{"compound": "V2AuCu", "space_group": "P4mm, #99", "method": "DFT-r2SCAN", "length of lattice vector a [Å]": 3.116, "c [Å]": 5.732, "density ρ [g/cm^3]": 10.81, "mean NN distance [Å]": 2.581}
{"compound": "Si7C", "space_group": "Amm2, #38", "system": "shear strain of +3.38% between the [100] and [001] directions", "method": "SCAN+rVV10", "average DOS within approximately ±0.2 eV of the Fermi level [states/eV per atom]": 0.062, "elastic strain energy [meV/atom]": 5.440, "tangential stress [GPa]": 2.968}
{"compound": "Nb2TaRh", "space_group": "P4/mmm, #123", "method": "MS1", "average volume per atom [A^3/atom]": 16.7}
{"compound": "Ag2CdGeSe3Te", "space_group": "Cm, #8", "system": "(010) in-plane biaxial strain of +0.8%", "method": "DFT-HSE06", "average volume per atom [A^3/atom]": 28.3}
{"compound": "Ca3SbIBr2", "space_group": "P4/mmm, #123", "method": "optB88-vdW", "average volume per atom [A^3/atom]": 33.4}
{"compound": "InGeSb", "space_group": "R-3m, #166", "method": "SG4", "ΔH_f [eV atom⁻¹]": 0.13}
{"compound": "KRb3Sr4Bi3As", "space_group": "I4mm, #107", "method": "optPBE-vdW", "electron band mass [m0]": 0.17}
{"compound": "MgHg4SeTe4", "space_group": "Imm2, #44", "method": "GAM", "softest optical mode frequency at q = 0 (negative if unstable) [1/cm]": 12.68}